According to revPBE0, LiH$_{2}$I (P2$_{1}$/m) (under biaxial strain of +1.5% in the (001) plane) has a calculated minimum direct band gap of 6.676 eV.